First-principles data

| compound | symmetry | system | theory | calculated band gap [eV] |
|---|---|---|---|---|
| Ru2Si4Zr3 | C2/m | (010) facet, t_film = 6.0 Å | HSE12 | 0.00 |
| AsBa8H4Sb3 | I4mm | - | RS-DDH | 1.21 |
| CoFe5Hf4Mn2 | C2/m | - | HISS | 0.00 |
| CoNb2 | I4/mcm | (101) facet, t_film = 7.7 Å | r²SCAN | 0.00 |
| BaGaO5Ta | C2/c | - | HSE12 | 5.55 |
| HfPtS4 | C2/m | - | rev-vdW-DF2 | 0.74 |
| LiMgPtSb | F-43m | (110) facet, t_film = 6.9 Å | HSE06 | 0.00 |
| AuLa3Rh | Cmcm | (100) facet, t_film = 8.2 Å | PBEsol | 0.00 |